{"formula": "RbK2TaO8", "sg": "#82", "xc": "PBEsol", "G_VRH [GPa]": 15.13, "Hill-averaged Young's modulus [GPa]": 39.47, "highest zone-center phonon frequency of the computed cell [1/cm]": 902.5, "ΔE_mix vs. I-42m K3TaO8 and I-42m Rb3TaO8 [meV/atom]": 2.371, "Poisson's ratio ν_H in the Hill approximation": 0.304, "longitudinal wave speed c_L in a polycrystal [km s⁻¹]": 3.568}
{"formula": "TlGaTe2", "sg": "I4/mcm", "case": "(101) surface, 7.9 Å film", "xc": "PBE", "remark": "doubtful: it includes the strain energy of another functional's geometry", "surface energy [J m⁻²]": 0.3}
{"formula": "ScVSi2S2", "sg": "#99", "case": "point defect Si_V^0, 24-site supercell", "xc": "PBEsol", "mean density of states in a window of roughly ±0.4 eV centred on E_F [states/eV per atom]": 0.321}
{"formula": "orthorhombic iron disulphide", "case": "point defect V_Fe^0, 24-atom cell, S-rich growth conditions", "xc": "LDA", "remark": "doubtful: it includes the strain energy of another functional's geometry", "E_f [eV]": 0.8}